First-principles data

When a surface Ti atom (bonded to 5 N, and to O of the adsorbate; 0.1 Å below the adsorbate-free surface's top heavy atom; one of 3 alike) beside intact adsorbed tricarbonyl(2,3-dimethylbutadiene)ruthenium on clean (100) surface of TiN (θ = 0.86 nm⁻²) is calculated with RPBE ΔSCF on r²SCAN+rVV10 geometries (remark: its lab check passed, but had no case like this; its calibration, in a metal, may not carry over), the Ti 2p3/2 XPS peak position on a Fermi-referenced binding-energy scale calibrated with one measured line is 454.92 eV.
When a surface Ti atom (bonded to H and 8 Si; level with the adsorbate-free surface's top heavy atom) beside intact adsorbed AlEt3 on bare C54-phase TiSi₂(001) (θ = 0.64 nm⁻²) is calculated with r²SCAN ΔSCF on r²SCAN+rVV10 geometries (remark: its lab check passed, but had no case like this; the thin slab distorts; the surface is metastable, as it has a lower form; its calibration, in a metal, may not carry over), the Ti 2p3/2 XPS peak position on a Fermi-referenced binding-energy scale calibrated with one measured line is 453.84 eV.
When a Ti atom (bonded to 2 O at 1.93 to 2.21 Å and 4 N at 2.02 to 2.25 Å; bonded to the added O; in the electrode's outer plane) at O on N's site (in the electrode's outer plane) in a stack of (010)-oriented monoclinic HfO₂ between two (001)-oriented TiN electrodes with O added at an areal density of 3.7 nm⁻² is calculated with PBEsol ΔSCF on r²SCAN geometries (remark: atoms' shifts narrowly missed their lab check; one small model of the interface), the Fermi-level-referenced Ti 2p3/2 binding energy (calibrated with one measured line) is 456.21 eV, the Ti 2p core-electron binding energy (CEBE) minus its mean inside the electrode without the defect is 0.78 eV, the ΔE_init(Ti 2p) relative to the mean binding energy inside the electrode of the defect-free cell is 0.91 eV and the Ti 2p BE shift due to core-hole screening, relative to the mean line inside the electrode with the defect absent is -0.13 eV.